Simulation summary

Crystal  Case  Theory  Remark  ¹¹⁵In NMR quadrupolar coupling parameter C_Q [MHz]  Electric-field-gradient (EFG) asymmetry η
a-In–Ga–Zn–O with cation ratio In:Ga:Zn = 10:1:1  In atom (bonded to 6 O; 2.72 Å from the defect) at interstitial H (charge -1; as a hydroxyl; nearest metals In at 2.6 Å, Ga at 2.7 Å, In at 2.7 Å, In at 3.1 Å and Zn at 3.2 Å)  r2SCAN  such values missed their lab check, which had only other elements; a learned potential made the glass; metals trap two of the electrons, and in HSE06 such forms are almost never as stable as charge +1; includes a lasting rearrangement of the glass; the sign means little, as η is near 1  -114  0.98
a-InGaZnO4 (low density, 4.75 g/cc)  In atom (bonded to 5 O; 3.02 Å from the defect) at an O vacancy holding one H (charge +1; as H on metal; the missing O was bonded to 3 In; nearest metals In at 2.2 Å, In at 2.2 Å, In at 3.0 Å, Zn at 3.2 Å and In at 3.7 Å)  r2SCAN  such values missed their lab check, which had only other elements; a learned potential made the glass  379  0.13